{"formula": "dehydrated a-SiO2 surface carrying free OH groups (1.4 per nm²) alongside strained, exposed Si atoms", "case": "C atom (in C2F3O2; bonded to 2 O and C) of reacted CF3COOH (split into C2F3O2 (on Si) and H (on O)), surface concentration Γ = 0.69 nm⁻²", "xc": "r²SCAN ΔSCF on r²SCAN+rVV10 geometries", "remark": "its lab check passed, but had no case like this; one small patch, and a learned potential made the glass; the surface is metastable, as it has a lower form; other products may be lower; less sure, as electrons probably drifted into a level that the hole pulls down", "C 1s BE (vs. E_vac of the adsorbate-free surface, one-point calibration to experiment) [eV]": 295.73}
{"formula": "TiN(111) slab capped by a complete O plane in place of the next N plane, with one O–H bond per three capping O atoms", "case": "C atom (bonded to H and 2 C) of intact adsorbed hexafluoroacetylacetone (enol), surface concentration Γ = 1.08 nm⁻²", "xc": "RPBE ΔSCF on r²SCAN+rVV10 geometries", "remark": "its lab check passed, but had no case like this; an idealized termination; a bond of the surface opens", "C 1s binding energy (referenced to the Fermi level, calibrated to one measured line) [eV]": 284.68}
{"formula": "hydroxylated monoclinic HfO2(-111) surface (2.3 terminal OH/nm², 2.3 bridging OH/nm²)", "case": "C atom (bonded to H and 2 C; one of 5 alike) of intact adsorbed SiPh(OMe)3, surface concentration Γ = 0.76 nm⁻²", "xc": "r²SCAN ΔSCF on r²SCAN+rVV10 geometries", "remark": "its lab check passed, but had no case like this", "C 1s BE (vs. E_vac of the adsorbate-free surface, one-point calibration to experiment) [eV]": 289.38}
{"formula": "clean RuAl(110) slab", "case": "C atom (bonded to H, 2 C and Ru, and to Ru of the surface; one of 2 alike) of intact adsorbed RuCp2, surface concentration Γ = 1.00 nm⁻²", "xc": "RPBE ΔSCF on r²SCAN+rVV10 geometries", "remark": "its lab check passed, but had no case like this; at best metastable, as a reacted form is lower", "C 1s binding energy (referenced to the Fermi level, calibrated to one measured line) [eV]": 284.87}
{"formula": "bare AlN(10-10)", "case": "C atom (bonded to H and 2 C, and to Al of the surface; one of 2 alike) of intact adsorbed RuCp2, coverage 1.08 per nm²", "xc": "PBEsol ΔSCF on r²SCAN+rVV10 geometries", "remark": "its lab check passed, but had no case like this; partly dissociated, with a bond stretched by over 18%", "C 1s BE (vs. E_vac of the adsorbate-free surface, one-point calibration to experiment) [eV]": 289.53}
{"formula": "clean C54-TiSi2(001)", "case": "C atom (in C3H9Pt; bonded to 3 H and Pt, and to Ti of the surface; one of 2 alike) of reacted Pt(MeCp)Me3 (split into C3H9Pt (on Si and Ti) and C6H7 (on Ti)), surface concentration Γ = 0.64 nm⁻²", "xc": "PBEsol ΔSCF on r²SCAN+rVV10 geometries", "remark": "its lab check passed, but had no case like this; the thin slab distorts; the surface is metastable, as it has a lower form; other products may be lower", "C 1s binding energy (referenced to the Fermi level, calibrated to one measured line) [eV]": 284.42}
{"formula": "clean (100) surface of silicon with p(2×2) ordering of buckled dimers", "case": "C atom (bonded to 3 H and Si; one of 3 alike) of intact adsorbed SiMe3(NMe2), surface concentration Γ = 0.85 nm⁻²", "xc": "HSE06 ΔSCF on r²SCAN+rVV10 geometries", "remark": "its lab check passed, but had no case like this", "C 1s BE (vs. E_vac of the adsorbate-free surface, one-point calibration to experiment) [eV]": 289.68}
{"formula": "gaseous tetrakis(dimethylamido)hafnium (Hf(NMe2)4)", "case": "C atom (bonded to 3 H and N; one of 8 alike), single molecule in vacuum", "xc": "RPBE ΔSCF on r²SCAN+rVV10 geometries", "remark": "its lab check passed, but lacked some of these elements", "C 1s BE (vs. E_vac, one-point calibration to experiment) [eV]": 290.78, "XPS chemical shift of C 1s vs. C bonded to 4 H in CH4(g) [eV]": -0.06}
{"formula": "Ru(0001), with a full layer of H in fcc hollows", "case": "C atom (in C6H19N2Si, which has no bond to the surface; bonded to 3 H and N; C-N 1.46 Å) of reacted SiMe2(NMe2)2 (turned into C6H19N2Si (with H from the slab, with no bond to the surface)), coverage 0.99 per nm²", "xc": "RPBE ΔSCF on r²SCAN+rVV10 geometries", "remark": "its lab check passed, but had no case like this; other products may be lower; the hole is probably overscreened in this small cell; a charge-transfer final state, so the main line may lie higher", "C 1s binding energy (referenced to the Fermi level, calibrated to one measured line) [eV]": 286.55}
{"formula": "(110) surface of molybdenum with a 2×1 superstructure of oxygen in threefold hollows at half-monolayer coverage", "case": "C atom (in CO; bonded to O, and to 3 Mo of the surface) of reacted W(CO)6 (split into C5O5W (on Mo and O) and CO (on Mo)), surface concentration Γ = 0.89 nm⁻²", "xc": "RPBE ΔSCF on r²SCAN+rVV10 geometries", "remark": "its lab check passed, but had no case like this; other products may be lower", "C 1s binding energy (referenced to the Fermi level, calibrated to one measured line) [eV]": 285.03}
{"formula": "bare NiSi(010), in the setting Pnma, whose b is the shortest axis", "case": "C atom (in CO; bonded to O, and to Ni of the surface) of reacted Ni(CO)4 (split into C3NiO3 (on Ni and Si) and CO (on Ni)), coverage 0.89 per nm²", "xc": "r²SCAN ΔSCF on r²SCAN+rVV10 geometries", "remark": "its lab check passed, but had no case like this; the thin slab distorts; the surface is metastable, as it has a lower form; other products may be lower", "C 1s binding energy (referenced to the Fermi level, calibrated to one measured line) [eV]": 286.22}
{"formula": "Al2O3 (amorphous, 7.2 surface OH per nm²)", "case": "C atom (in CH2O; bonded to 2 H and O, and to O of the surface) of reacted HCHO (turned into CH3O2 (with OH from the slab, on Al)), surface concentration Γ = 0.90 nm⁻²", "xc": "PBEsol ΔSCF on r²SCAN+rVV10 geometries", "remark": "one small patch, and a learned potential made the glass; the surface is metastable, as it has a lower form; other products may be lower", "C 1s BE (vs. E_vac of the adsorbate-free surface, one-point calibration to experiment) [eV]": 292.54}
{"formula": "Si0.5Ge0.5(100)-(2×1):H with one H per dimer atom", "case": "C atom (in C12H15Ru; bonded to H and 2 C; one of 3 alike) of reacted (benzene)(1,3-cyclohexadiene)ruthenium (turned into C12H15Ru (with H from the slab, on Si)), surface concentration Γ = 0.82 nm⁻²", "xc": "PBEsol ΔSCF on r²SCAN+rVV10 geometries", "remark": "its lab check passed, but had no case like this; one random arrangement of the alloy; other products may be lower; less sure, as electrons probably drifted into a level that the hole pulls down", "C 1s BE (vs. E_vac of the adsorbate-free surface, one-point calibration to experiment) [eV]": 289.43}
{"formula": "ZrO2(-111) (monoclinic, hydroxylated, bridging OH at 4.5 nm⁻²)", "case": "C atom (in C2H5S; bonded to 3 H and C) of reacted EtSH (split into C2H5S (on Zr) and H (on O)), surface concentration Γ = 0.75 nm⁻²", "xc": "HSE06 ΔSCF on r²SCAN+rVV10 geometries", "remark": "its lab check passed, but had no case like this; other products may be lower", "C 1s BE (vs. E_vac of the adsorbate-free surface, one-point calibration to experiment) [eV]": 289.30}
{"formula": "bare Ir(111) surface", "case": "C atom (in C2H5; bonded to 3 H and C) of reacted ZnEt2 (split into C2H5Zn (on Ir) and C2H5 (on Ir)), surface concentration Γ = 0.98 nm⁻²", "xc": "r²SCAN ΔSCF on r²SCAN+rVV10 geometries", "remark": "its lab check passed, but had no case like this; other products may be lower", "C 1s binding energy (referenced to the Fermi level, calibrated to one measured line) [eV]": 283.45}
{"formula": "bare CoSi2(111) slab whose topmost trilayer is Si–Co–Si", "case": "C atom (bonded to 3 H and N; one of 6 alike) of intact adsorbed HfCp(NMe2)3, surface concentration Γ = 0.91 nm⁻²", "xc": "PBEsol ΔSCF on r²SCAN+rVV10 geometries", "remark": "its lab check passed, but had no case like this", "C 1s binding energy (referenced to the Fermi level, calibrated to one measured line) [eV]": 285.45}
{"formula": "bare Rh(111) surface", "case": "C atom (bonded to O and Co, and to 3 Rh of the surface; one of 2 alike) of intact adsorbed dicobalt hexacarbonyl tert-butylacetylene, surface concentration Γ = 1.01 nm⁻²", "xc": "PBEsol ΔSCF on r²SCAN+rVV10 geometries", "remark": "its lab check passed, but had no case like this; at best metastable, as a reacted form is lower", "C 1s binding energy (referenced to the Fermi level, calibrated to one measured line) [eV]": 285.60}
{"formula": "clean (100) surface of germanium with p(2×2) ordering of buckled dimers", "case": "C atom (in C5MoO5; bonded to O and Mo; one of 5 alike) of reacted Mo(CO)6 (split into C5MoO5 (on Ge) and CO (on Ge)), surface concentration Γ = 0.78 nm⁻²", "xc": "HSE06 ΔSCF on r²SCAN+rVV10 geometries", "remark": "its lab check passed, but had no case like this; other products may be lower; less sure, as electrons probably drifted into a level that the hole pulls down", "C 1s BE (vs. E_vac of the adsorbate-free surface, one-point calibration to experiment) [eV]": 291.70}
{"formula": "bare amorphous InGaZnO4 substrate", "case": "C atom (in CH3Al; bonded to 3 H and Al) of the adsorbed product of the step AlMe2* → AlMe* + Me* (earlier: AlMe3 monomer dissociates at its bond to Me), surface concentration Γ = 0.86 nm⁻²", "xc": "PBEsol ΔSCF on r²SCAN+rVV10 geometries", "remark": "its lab check passed, but had no case like this; one small patch, and a learned potential made the glass; the product may have lower forms", "C 1s BE (vs. E_vac of the adsorbate-free surface, one-point calibration to experiment) [eV]": 289.55}